r2SCAN+rVV10 gives a (010) slab of Zn5(CN2)4(OH)F (space group Imm2, no. 44) a surface energy per unit area of 0.6 J m-2.